crystal	space group	system	functional	remark	result
Li2ThWN4	Pc, No. 7	-	r2SCAN	-	ε_∞ (r2SCAN) 5.80
TiMoRuTe	P4/nmm	-	r2SCAN	-	density ρ 9.72 g/cm^3; signed distance to the hull of all other phases (positive above) 431 meV/atom; cohesive energy (E_coh) 4.85 eV atom⁻¹; electronic density of states at the Fermi level N(E_F) 0.16 per eV per atom
SrFe2O4	Pnma, No. 62	-	r2SCAN+U	-	net magnetic moment μ 0.00 μ_B/atom
ordered Hf0.2Ti0.8N	I4/m, No. 87	spin-orbit: if heavy	Eliashberg theory (on r2SCAN's linear response, with PBEsol's spin-orbit correction)	-	intrinsic coherence length ξ_0 (r²SCAN, SOC-corrected where applicable) 35 nm; superconducting gap variation across the Fermi surface (r2SCAN, SOC-corrected where applicable) 38 %; electron–phonon coupling constant times mean square phonon energy (r2SCAN, including any spin–orbit correction) 1232 meV²
Sb2O(SO4)2	C2/c, No. 15	(001)-oriented surface	r2SCAN	-	ionization potential 7.84 eV
BaBi3O4TeI	Pmn21, No. 31	-	r2SCAN	-	net magnetic moment μ 0.00 μ_B/atom
Sr2Te5F2	Cmcm, No. 63	-	rev-vdW-DF2	-	formation energy -1.64 eV atom⁻¹
half-Heusler HfOsTe	-	-	r2SCAN+rVV10	-	computed E_g 0.00 eV
VF2	Pmn21, No. 31	-	r2SCAN+U	the magnetic order is undecided	highest magnetic moment on any atom 2.27 μB; μ_0M 0.00 T; energy of the lowest non-ferromagnetic order relative to the ferromagnetic state -5 meV per magnetic atom
WOCl4	I4	-	HSE06	-	computed E_g 2.90 eV
LaY3Rh3PtSbTe3	R3m, No. 160	temperature: 600, bands: hse06, carriers: holes, doping: 19	AMSET without the carriers' screening of phonons (r2SCAN's bands fitted to HSE06's, with spin-orbit coupling)	-	p-type Seebeck coefficient S (10¹⁹ cm⁻³, 600 K, AMSET) 279 uV/K; AMSET power factor S²σ at optimal hole doping at 600 K 34.8 μW/(cm K²); p-type PF_max (AMSET, best axis, 600 K) 38.2 μW/(cm K²); best-to-worst-axis S²σ ratio at 600 K from AMSET, at the hole concentration that maximises the best-axis S²σ 1.4; p-type zT_max at 600 K for an assumed κ_lat 1.01
Bi2Se2S	R-3m, No. 166	-	r2SCAN	-	net magnetic moment μ 0.00 μ_B/atom